Simulation summary

Calculations on CaTiIrGa in No. 216 with r²SCAN yield a cell volume per atom of 16.6 Å³/atom.
With r²SCAN, we obtain for MgZnSe2 in No. 160 ((10-10)-plane biaxial strain: +1.6%) a m_e* of 0.16 mₑ.
Calculations on Ruddlesden–Popper Sr3V2O7 in No. 139 (pressure: 4.5 GPa) with PBEsol+DMFT yield a largest persistent d-electron local moment in the paramagnet of 0.430 Bohr magnetons, a maximum instantaneous local moment of a d shell of 1.573 Bohr magnetons and a mass enhancement m*/m of 1.683.
Calculations on MnPt7 in No. 139 (uniaxial strain ∥ [110]: +1.5%) with GGA-PBEsol yield an avg. transverse strain ε_T of -0.515 %.
Calculations on Hf3Ta2N5 in No. 12 (biaxially strained by +3.6% in the (001) plane, cell otherwise fixed) with GGA-PBEsol yield a N(E) within ~0.2 eV of E_F of 0.321 states/eV per atom, a strain energy per atom of 58.42 meV per atom and an average in-plane stress (tensile positive) of 21.61 GPa.
With GGA-PBEsol, we obtain for WMn2B4 in No. 71 ((010)-plane biaxial strain: +1.5%) a calculated energy gap of 0.00 eV.
With GGA-PBEsol, we obtain for K4CuAgSbBi in No. 8 (uniaxial strain ∥ [001]: +0.5%) a cell volume per atom of 33.2 Å³/atom.
With HSE06, we obtain for RbLi2BrCl2 in No. 71 (ε = +1.6% along [010], all other strain components zero) a calculated E_g^dir of 6.041 eV.
Calculations on HfCuF6 in No. 148 with GGA-PBEsol yield a N(E) within ~0.2 eV of E_F of 0.556 states/eV per atom, a spin polarization around the Fermi energy of -100 % and a maximum site-projected spin moment of 0.779 Bohr magnetons.
Calculations on CuSnAs in No. 166 with rev-vdW-DF2 yield a formation enthalpy of 0.06 eV atom⁻¹.
With GGA-PBEsol, we obtain for Cu2Au3Ge in Cmmm a formation enthalpy of 0.02 eV atom⁻¹.
With rVV10, we obtain for C6H12P2O8 in No. 2 (remark: doubtful) an orientationally averaged effective hole mass (harmonic average) of 3.012 mₑ.